rhombohedral La₂ZnZrO₆ (R3̄) by DFT (r2SCAN) → density 6.62 g/cm³
trigonal CsKB₈O₁₂F₂ (P321) by DFT (r2SCAN) → mean Bader basin volume (Cs) 37.6 Å³, mean Bader basin volume (K) 19.3 Å³, mean Bader basin volume (B) 1.4 Å³, mean Bader basin volume (O) 15.5 Å³, mean Bader basin volume (F) 17.3 Å³
monoclinic Ca₈NiCu₂ (C2/m) by r2SCAN+rVV10 → colour CIELAB (L*) 86, colour CIELAB (a*) -2, colour CIELAB (b*) 8, colour CIELAB (C*) 8
trigonal Rb₃Np(PO₄)₂ (P3̄m1) by r2SCAN+U → electrons per atom (filled shells, Rb 4p) 6.0, band centre from the valence band top (filled shells, Rb 4p) -11.64 eV, electrons per atom (filled shells, Np 6d) 1.2, band centre from the valence band top (filled shells, Np 6d) -6.18 eV, electrons per atom (filled shells, Np 5f) 4.2, band centre from the valence band top (filled shells, Np 5f) -0.23 eV
tetragonal Tl₂VCl₄ (I4/mmm) by r2SCAN+U+rVV10 → distance to the next valence band of its spin 0.00 eV
Ac2HgO2S2 (P-3m1) by r2SCAN with spin–orbit coupling → r2SCAN gap with the coupling 2.07 eV
Cs2KPa2O7 (I4/mmm) by DFT (r2SCAN) → colour CIELAB (L*) 33, colour CIELAB (a*) 2, colour CIELAB (b*) 0.00, colour CIELAB (C*) 2
AgAsSe2 (R-3m) by DFT (r2SCAN) → band centre from the valence band top (filled shells, Se 4p) -3.41 eV